At the ωB97M-V//ωB97X-D3(BJ) level, NbS$_2$ → NbS + S (gas phase) (remark: not checked against measurements) shows a bond dissociation energy (BDE) at 0 K of 4.88 eV.
At the r²SCAN-D4//ωB97X-D3(BJ) level, the gas-phase dissociation RuOCl → RuCl + O (remark: not checked against measurements; a ground state's spin is unsure) shows a bond dissociation energy (BDE) at 0 K of 5.20 eV.
At the B2GP-PLYP-D3(BJ)//ωB97X-D3(BJ) level, the gas-phase dissociation Si(OH)(OMe)3 → Si(OH)(OMe)2 + OCH3 (remark: not checked against measurements) shows a bond dissociation energy (BDE) at 0 K of 5.31 eV.
At the r²SCAN-D4//ωB97X-D3(BJ) level, the gas-phase dissociation Sb(vinyl)2 → Sb(vinyl) + C2H3 (remark: not checked against measurements) shows a bond dissociation energy (BDE) at 0 K of 2.57 eV.